DFT results

PBE0 run on m-HfO₂, complex formed by a Ba dopant on a Hf site and a La dopant on a Hf site finished: binding energy of the complex (Ba_Hf[2-] + La_Hf[-] ⇌ (Ba_Hf-La_Hf)[3-], positive means attraction) = -0.11 eV